{"compound": "rhombohedral Cu6Si", "space_group": "R-3m", "method": "HSEsol", "theoretical bandgap [eV]": 0.00}
{"compound": "rhombohedral KInO2", "space_group": "R-3m", "system": "cell parameters taken from AgInO2", "method": "DFT-HSE06", "theoretical bandgap [eV]": 2.22}